DFT results

## missing Si atom near the interface of pseudomorphic Si on Si0.75Ge0.25(001), 7.6 angstroms inside the Si0.75Ge0.25 from interface 1, at a site with 1 Ge and 3 Si bonds
HISS results
remark: one site in one model; one charge is only metastable; the same calculation in HSE06 missed its lab check
trap energy ET − EV for the +2/+1 transition, with respect to the Si0.75Ge0.25 valence band: -0.04 eV
trap energy ET − EV for the -1/-2 transition, with respect to the Si0.75Ge0.25 valence band: 1.33 eV

## a regular Si-Si bond near the interface of SiO2 on Si0.75Ge0.25(001) strained to Si, 1.5 Å into the Si0.75Ge0.25 from interface 1
TASK results
remark: one site in one model; one charge is only metastable; the same calculation in HSE06 missed its lab check
trap energy ET − EV for the +2/0 transition, with respect to the Si0.75Ge0.25 valence band: -1.26 eV

## O vacancy with added N near the interface of HfO2/SiO2 on Si0.75Ge0.25(001) strained to Si, 0.1 Å deep in amorphous SiO2, taking interface 1, its contact with the top (001) face of Si0.75Ge0.25, as the origin
HISS results
remark: one site in one model; the same calculation in HSE06 missed its lab check
trap energy ET − EV for the 0/-1 transition, with respect to the Si0.75Ge0.25 valence band: 0.22 eV